Computed values

Within WC, orthorhombic PbSn in No. 51 is found to have a DOS near EF (about ±0.2 eV) of 0.180 states/eV per atom.
Within DFT-PBEsol, tetragonal LaC2 (110) in No. 139 (film thickness 5.5 Å) is found to have a DOS near EF (about ±0.2 eV) of 0.325 states/eV per atom.
L10 AuAg in No. 123 was studied in DFT-PBE, where its DOS near EF (about ±0.2 eV) equals 0.246 states/eV per atom and its average band velocity magnitude at EF equals 11.47 10⁵ m/s.
Within DFT-PBEsol, the (100) surface of Pd2GeSi in Pmn21 (5.2 Å film) is found to have a DOS near EF (about ±0.2 eV) of 0.388 states/eV per atom.